{"compound": "clean (111) facet of Cu", "system": "reaction [C6H5S]* + RuO4 → [C6H5S]ORuO3* at a full inhibitor layer of benzenethiol (bound by PhSH → C6H5S* + ½ H2; 5.4 per nm²), less one molecule per cell,, 1.48 nm² surface unit cell", "method": "rev-vdW-DF2//r2SCAN+rVV10", "remark": "not checked against measurements; the top may be a constrained point on the way into the layer", "TS energy relative to separated reactants [eV]": 0.23}
{"compound": "bare (001) face of TiSi₂ in the C54 structure (Strukturbericht notation)", "system": "reaction MoO2Cl2 → MoO2Cl* + Cl* at a full inhibitor layer of aniline (bound by aniline → C6H6N* + H*; 4.5 per nm²), 1.57 nm² surface unit cell", "method": "optB88-vdW//r2SCAN+rVV10", "remark": "not checked against measurements; from a constrained structure, not a true saddle; the slab has a lower form; the top may be a constrained point on the way into the layer", "TS energy relative to separated reactants [eV]": 0.33}
{"compound": "methyl-terminated amorphous SiO₂ with residual OH (2.8 Si-CH₃ and 1.4 OH per nm²), a model of SiOCH", "system": "reaction O-H* + Ru(EtCp)(NC4H4) → O-Ru(EtCp)* + pyrrole (Ru(EtCp)(NC4H4) = (ethylcyclopentadienyl)(pyrrolyl)ruthenium) at a full inhibitor layer of bis(dimethylamino)dimethylsilane (bound by SiMe2(NMe2)2 + H* → SiC4H12N* + C2H7N; 0.7 per nm²), 1.45 nm² surface unit cell", "method": "rev-vdW-DF2//r2SCAN+rVV10", "remark": "not checked against measurements; from a constrained structure, not a true saddle; one patch of a glass that a learned potential made; the slab may have a lower form; the true top may be higher", "TS energy relative to separated reactants [eV]": 0.59, "Ea from the adsorbed state [eV]": 1.23, "change in transition-state energy on inhibition, inhibited minus uninhibited, most favourable site on each surface [eV]": 0.43}
{"compound": "amorphous HfO2 with 6.7 OH per nm²", "system": "reaction O-H* + HfCp2Me2 → O-Hf(C5H5)2Me* + CH4 (HfCp2Me2 = bis(cyclopentadienyl)dimethylhafnium) at a full inhibitor layer of butanethiol (bound by BuSH + OH* → C4H9S* + H2O; 3.3 per nm²), 1.19 nm² cell", "method": "optB88-vdW//r2SCAN+rVV10", "remark": "not checked against measurements; a spectator ligand has slipped on or left its metal; a surface atom is drawn up, over an unknown barrier; an unconfirmed saddle; one patch of a glass that a learned potential made", "TS energy relative to separated reactants [eV]": 1.31, "Ea from the adsorbed state [eV]": 2.24, "change in transition-state energy on inhibition, inhibited minus uninhibited, most favourable site on each surface [eV]": 1.77}
{"compound": "OH-terminated amorphous Al₂O₃ (7.2 OH nm⁻²)", "system": "reaction O-H* + MoF6 → O-MoF5* + HF at a full inhibitor layer of butylphosphonic acid (bound by BuPO3H2 + OH* → PC4H10O3* + H2O; 5.4 per nm²), 1.11 nm² surface unit cell", "method": "r2SCAN+rVV10", "remark": "not checked against measurements; from a constrained structure, not a true saddle; one patch of a glass that a learned potential made; the reference layer relaxed to a lower form; the slab has a lower form", "TS energy relative to separated reactants [eV]": 4.46, "Ea from the adsorbed state [eV]": 4.85, "change in transition-state energy on inhibition, inhibited minus uninhibited, most favourable site on each surface [eV]": 5.71}
{"compound": "clean (0001) facet of Ru", "system": "reaction HfCp(NMe2)3 → Hf(C5H5)(NMe2)2* + NMe2* (HfCp(NMe2)3 = (cyclopentadienyl)tris(dimethylamido)hafnium) at a full inhibitor layer of 1,3-dimethylimidazol-2-ylidene (bound by IMe → C5H7N2* + ½ H2; 3.8 per nm²), 1.57 nm² surface unit cell", "method": "rev-vdW-DF2//r2SCAN+rVV10", "remark": "not checked against measurements; a surface atom is drawn up, over an unknown barrier; from a constrained structure, not a true saddle", "TS energy relative to separated reactants [eV]": 5.19, "Ea from the adsorbed state [eV]": 5.79, "change in transition-state energy on inhibition, inhibited minus uninhibited, most favourable site on each surface [eV]": 6.96}
{"compound": "a-Si₃N₄ surface bearing 4.3 NH₂ groups and 4.3 NH groups per nm²", "system": "reaction N-H* + Hf(OtBu)4 → N-Hf(OtBu)3* + tBuOH (Hf(OtBu)4 = tetrakis(tert-butoxo)hafnium) at a full inhibitor layer of acetylacetone (enol) (bound by Hacac + NH2* → C5H7O2* + NH3; 3.4 per nm²), less one molecule per cell,, 1.16 nm² surface unit cell", "method": "HSE06-D3(BJ)//r2SCAN+rVV10", "remark": "not checked against measurements; a higher saddle may lie on the way; its edge-sharing tetrahedra may be unusually reactive; one patch of a glass that a learned potential made; the slab has a lower form", "TS energy relative to separated reactants [eV]": 2.92, "change in transition-state energy on inhibition, inhibited minus uninhibited, most favourable site on each surface [eV]": 3.94}
{"compound": "pristine (100) surface of TiN", "system": "reaction [C5HF6O2]* + MoCl5 → Cl* + [C5HF6O2]MoCl4* at a full inhibitor layer of hexafluoroacetylacetone (enol) (bound by Hhfac → C5HO2F6* + ½ H2; 2.8 per nm²), 1.78 nm² surface unit cell", "method": "optB88-vdW//r2SCAN+rVV10", "remark": "not checked against measurements; from a constrained structure, not a true saddle", "TS energy relative to separated reactants [eV]": 2.74}
{"compound": "organosilicate glass (SiCOH) with two methyl groups to three Si (modelled as Si27C18O45H54)", "system": "reaction Si-O + H2O → Si-OH + H-O of one molecule with one Si-O bond, at one 1.62 Å bond picked as typical, with the attacked Si bonded to 3 O and 1 C, and the leaving O to 2 Si at an angle of 150° to the bond", "method": "r2SCAN on r2SCAN+rVV10 geometries", "remark": "barely checked against measurements; the glass is a bond-switching model; probably about 0.2 eV too low, to judge by coupled cluster on molecules", "ETS (vs. free gas + empty glass) [eV]": 1.65, "barrier height from the molecule's lowest-energy configuration adjacent to the bond [eV]": 1.81}
{"compound": "bare W(110)", "system": "reaction [C2H3O2]* + Mo(NtBu)2(NMe2)2 → NMe2* + [C2H3O2]Mo(NtBu)2(NMe2)* (Mo(NtBu)2(NMe2)2 = bis(tert-butylimido)bis(dimethylamido)molybdenum) at a full inhibitor layer of acetic acid (bound by AcOH → C2H3O2* + ½ H2; 7.4 per nm²), less one molecule per cell,, 1.48 nm² cell", "method": "rev-vdW-DF2//r2SCAN+rVV10", "remark": "not checked against measurements; from a constrained structure, not a true saddle", "TS energy relative to separated reactants [eV]": 4.76, "Ea from the adsorbed state [eV]": 5.26}
{"compound": "hydroxylated monoclinic ZrO2(-111), with 2.3 terminal OH, 2.3 bridging OH and 2.3 H2O per nm²", "system": "reaction O-H* + GaMe3 → O-GaMe2* + CH4 (first ligand exchange), surface cell area 1.33 nm²", "method": "ωB97M-V//r2SCAN+rVV10", "remark": "r2SCAN+rVV10 missed its lab check on barriers", "transition state energy with respect to the isolated reactants [eV]": -0.22, "reverse reaction barrier relative to the adsorbed product state [eV]": 2.13}
{"compound": "hydrogenated amorphous silicon carbonitride (SiCN:H) with 21% H (modelled as Si46N32C26H28)", "system": "reaction Si-N + NH3 → Si-NH2 + H-N of one molecule with one Si-N bond, mean over 3 typical bonds", "method": "PBE0-D3(BJ) on r2SCAN+rVV10 geometries", "remark": "barely checked against measurements; the glass is a bond-switching model; this glass's gap and easiest reactions may be those of defects; probably about 0.2 eV too low, to judge by coupled cluster on molecules; many such bonds gave no path; at some sites the attacked bond doesn't fully break; at some sites the search may have missed a lower form; at some sites a higher saddle may lie on the way", "ETS (vs. free gas + empty glass) [eV]": 2.39}
{"compound": "GeO₂ (amorphous)", "system": "reaction Ge-O + H2 → Ge-H + H-O of one molecule with one Ge-O bond, averaged over 3 representative bonds", "method": "rev-vdW-DF2 on r2SCAN+rVV10 geometries", "remark": "barely checked against measurements; a learned potential made the glass; probably about 0.2 eV too low, to judge by coupled cluster on molecules; reducing the cations instead may be far more favourable", "ETS (vs. free gas + empty glass) [eV]": 1.98, "barrier height from the molecule's lowest-energy configuration adjacent to the bond [eV]": 2.05}
{"compound": "organosilicate glass (SiCOH) with CH2 as a quarter of its bridges (modelled as Si32C16O48H32)", "system": "reaction Si-C + HF → Si-F + H-C of one molecule with one Si-C bond, at one 1.85 Å bond picked as typical, with the attacked Si bonded to 2 O and 2 C, and the leaving C to 2 H and 2 Si at angles of 105°, 109° and 118° to the bond", "method": "r2SCAN+rVV10", "remark": "barely checked against measurements; the glass is a bond-switching model; probably about 0.2 eV too low, to judge by coupled cluster on molecules", "ETS (vs. free gas + empty glass) [eV]": 1.50, "barrier height from the molecule's lowest-energy configuration adjacent to the bond [eV]": 2.06}
{"compound": "silicon-rich amorphous SiN:H containing 13 at.% hydrogen (modeled as Si₅₂N₅₆H₁₆)", "system": "reaction Si-H + HF → Si-F + H2 of one molecule with one Si-H bond, at one 1.49 Å Si–H bond selected for a low product energy, attacked Si coordinated by 1 H and 3 N, leaving H by 1 Si", "method": "r2SCAN+rVV10", "remark": "barely checked against measurements; the glass is a bond-switching model; probably about 0.2 eV too low, to judge by coupled cluster on molecules", "ETS (vs. free gas + empty glass) [eV]": 1.01, "barrier height from the molecule's lowest-energy configuration adjacent to the bond [eV]": 1.25}
{"compound": "amorphous SiCN:H with a hydrogen content of 39 at.% (simulation cell Si₃₆N₂₂C₂₈H₅₄)", "system": "reaction Si-N + HBr → Si-Br + H-N of one molecule with one Si-N bond, averaged over 3 representative bonds", "method": "PBE0-D3(BJ) on r2SCAN+rVV10 geometries", "remark": "barely checked against measurements; the glass is a bond-switching model; probably about 0.2 eV too low, to judge by coupled cluster on molecules; many such bonds gave no path", "ETS (vs. free gas + empty glass) [eV]": 0.43}